We ran DFT (r2SCAN) on Au3VTe4 (space group P-43m) and found that its calculated lowest direct band-gap energy E_dir is 0.846 eV.
When BeZn2S3 (space group Imm2) is calculated with DFT-PBEsol, the K0 is 84 GPa.
When Al₄Sb₃As (space group P2₁, #4) is calculated with DFT (r2SCAN) (remark: doubtful: the gap is so narrow that the bands may be inverted), the hole effective mass (harmonic mean over directions) is 0.114 m0.
We ran mBJ on potassium lithium fluoride (K₂LiF₃) (space group C2/c, #15) and found that its calculated electronic band gap is 10.0 eV.
When intermetallic Mo₃Cu (space group Pm-3n, #223) is calculated with hybrid DFT (HSE06), the volume per atom is 14 Å³ per atom.
When Ni₂Ag₂CaSrSi₄ (space group C222, #21) is calculated with DFT-PBEsol, the elastic-constant Debye temperature TD is 377.7 K.
We ran SG4 on HfTiIr2Zn2Ga2 (space group P-4m2) and found that its formation energy is -0.5 eV/atom.
We ran DFT-PBEsol on Na₂BeSiSe₄ (space group I-4, #82) and found that its one-third of the trace of the high-frequency dielectric tensor is 5.460, its directionally averaged long-wavelength refractive index is 2.337 and its extraordinary minus ordinary refractive index is -0.026.